* KBiTiO₄ (space group P2₁/c): r2SCAN Ti 3d orbital occupancy per atom 2.0, VBM-referenced center of mass of the occupied Ti 3d partial DOS -3.00 eV, O 2p orbital occupancy per atom 5.0, VBM-referenced center of mass of the occupied O 2p partial DOS -2.29 eV
* Na₃LiMo₂O₈·6H₂O (space group R3c): r2SCAN Mo 4d orbital occupancy per atom 3.4, VBM-referenced center of mass of the occupied Mo 4d partial DOS -2.91 eV, O 2p orbital occupancy per atom 4.9, VBM-referenced center of mass of the occupied O 2p partial DOS -1.85 eV, H 1s orbital occupancy per atom 0.4, VBM-referenced center of mass of the occupied H 1s partial DOS -5.95 eV
* Ag₂CuSb (space group P4/mmm): r2SCAN Ag 4d orbital occupancy per atom 9.8, occupied Ag 4d band centre relative to E_F -5.15 eV, Cu 3d orbital occupancy per atom 9.8, occupied Cu 3d band centre relative to E_F -2.80 eV, Sb 5s orbital occupancy per atom 1.8, occupied Sb 5s band centre relative to E_F -9.62 eV
* La₃IrAu (space group Cmcm): r2SCAN Au 5d orbital occupancy per atom 9.6, occupied Au 5d band centre relative to E_F -4.94 eV
* YAgSn₂Se₄ (space group P2/m): r2SCAN+rVV10 Se 4p orbital occupancy per atom 4.7, VBM-referenced center of mass of the occupied Se 4p partial DOS -3.55 eV
* monoclinic CoC₂O₄·2H₂O: r2SCAN+U+rVV10 O 2p orbital occupancy per atom 4.8, VBM-referenced center of mass of the occupied O 2p partial DOS -4.35 eV
* RbK2TiBr6 (space group P1): r2SCAN+U+rVV10 Rb 4p orbital occupancy per atom 6.0, VBM-referenced center of mass of the occupied Rb 4p partial DOS -10.12 eV, K 3p orbital occupancy per atom 6.0, VBM-referenced center of mass of the occupied K 3p partial DOS -12.95 eV, Ti 3d orbital occupancy per atom 2.4, VBM-referenced center of mass of the occupied Ti 3d partial DOS -2.04 eV
* Pd₅Si (space group C2/m): r2SCAN Pd 4d orbital occupancy per atom 9.3, occupied Pd 4d band centre relative to E_F -2.82 eV, Si 3p orbital occupancy per atom 2.5, occupied Si 3p band centre relative to E_F -4.57 eV
* AuZnGa₂ (space group P2₁/m): r2SCAN Ga 4p orbital occupancy per atom 2.4, occupied Ga 4p band centre relative to E_F -4.05 eV
* MoCo₂Rh (space group Cmcm): r2SCAN Mo 4d orbital occupancy per atom 5.3, occupied Mo 4d band centre relative to E_F -3.22 eV, Co 3d orbital occupancy per atom 7.7, occupied Co 3d band centre relative to E_F -2.36 eV, Rh 4d orbital occupancy per atom 8.2, occupied Rh 4d band centre relative to E_F -3.36 eV
* CoPt5Bi (space group P4/mmm): r2SCAN Co 3d orbital occupancy per atom 7.5, occupied Co 3d band centre relative to E_F -2.96 eV, Pt 5d orbital occupancy per atom 9.0, occupied Pt 5d band centre relative to E_F -3.36 eV, Bi 6s orbital occupancy per atom 1.8, occupied Bi 6s band centre relative to E_F -11.47 eV
* Y₄AuZn₂Al (space group R-3m): r2SCAN Al 3p orbital occupancy per atom 2.6, occupied Al 3p band centre relative to E_F -1.95 eV
* ZrTiAu₂Ge₄ (space group P4mm): r2SCAN Zr 4d orbital occupancy per atom 3.2, occupied Zr 4d band centre relative to E_F -2.40 eV, Ti 3d orbital occupancy per atom 3.0, occupied Ti 3d band centre relative to E_F -1.69 eV, Au 5d orbital occupancy per atom 9.6, occupied Au 5d band centre relative to E_F -5.04 eV
* TlNpSnSe3 (space group P21/m): r2SCAN+rVV10 Sn 5s orbital occupancy per atom 1.6, VBM-referenced center of mass of the occupied Sn 5s partial DOS -6.88 eV, Sn 5p orbital occupancy per atom 2.0, Se 4p orbital occupancy per atom 4.5, VBM-referenced center of mass of the occupied Se 4p partial DOS -3.09 eV
* TiNbVW (space group F-43m): r2SCAN W 5d orbital occupancy per atom 5.0, occupied W 5d band centre relative to E_F -2.03 eV
* Rh₂Ir (space group I4/mmm): r2SCAN Rh 4d orbital occupancy per atom 8.1, occupied Rh 4d band centre relative to E_F -3.21 eV, Ir 5d orbital occupancy per atom 7.8, occupied Ir 5d band centre relative to E_F -3.87 eV